- BaMoO3 [R-3m]: r²SCAN E_f -2.62 eV/atom; vs measured: BaMoO3 (Pm-3m): formation enthalpy = -1234 kJ/mol, or -2.558 eV/atom
- monoclinic Fe14O21·2H2O [C2]: r2SCAN+U+rVV10 E_f -1.58 eV/atom
- triclinic Sr3NiZn2Sb4 [P-1]: r²SCAN E_f -0.78 eV/atom
- trigonal stannous nitride [P-3m1], treated as non-magnetic: r2SCAN+rVV10 E_f 0.07 eV/atom
- spinel ZnFeCrO4 [Imma]: r2SCAN+U E_f -1.98 eV/atom
- Na2SnRuO6 [P21/c]: r²SCAN E_f -1.47 eV/atom
- tetragonal NbNi3Se5 [P4/mmm]: r2SCAN+rVV10 E_f -0.43 eV/atom
- triclinic AgZn5C3 [P1]: r²SCAN E_f 0.01 eV/atom
- ilmenite-type zinc metagermanate [R-3]: r2SCAN+U E_f -1.85 eV/atom
- trigonal ScCr2As2 [P-3m1]: r2SCAN+rVV10 E_f -0.75 eV/atom
- orthorhombic CuGaSi2 [Cmmm]: r²SCAN E_f -0.01 eV/atom
- SrC2 [Pa-3]: r2SCAN+rVV10 E_f -0.10 eV/atom; vs measured: SrC2 (I4/mmm): formation enthalpy = -18 kcal/mol (298 K)